Task: estimate the r2SCAN+rVV10 result for Os$_2$RbO$_8$Br (space group P6$_3$/mmc, no. 194).
Answer: calculated density 4.22 g cm⁻³ and energy of cohesion 4.64 eV/atom

Q: What does DFT-r2SCAN give for Li$_2$GeSe$_3$ (space group Cmc2$_1$, no. 36)?
A: The calculated density is 3.74 g cm⁻³, the energy relative to competing phases is 2 meV/atom and the energy of cohesion is 3.34 eV/atom.